DFT results

[optB88-vdW] MoV₄Zr [F4̄3m], neutral vacancy on the molybdenum sublattice, relative to the pure elements, supercell of 24 atoms (remark: doubtful: it includes the strain energy of another functional's geometry): energy of formation = 4.6 eV